First-principles data

the reaction Rh(C2H4)2(acac)* → Rh(C2H4)(acac)* + C2H4* on Rh(211), acac: acetylacetonate
functional: rev-vdW-DF2
remark: DFT didn't follow the whole path
Rh-C distance in the transition state (breaking bond): 3.06 Å
magnitude of the transition state's imaginary frequency (rigid slab): 96 cm-1
net Bader charge on the adsorbate in the transition state: -0.27 e
zero-point correction to the forward barrier: -0.07 eV